Calculated properties

Compound  System  Theory  Largest C–W–N bond angle [deg]
gaseous W(CO)5(N2)  name: pentacarbonyl(dinitrogen)tungsten  ωB97X-D3(BJ)  180
gaseous W(CO)5(NH3)  name: amminepentacarbonyltungsten  ωB97X-D3(BJ)  180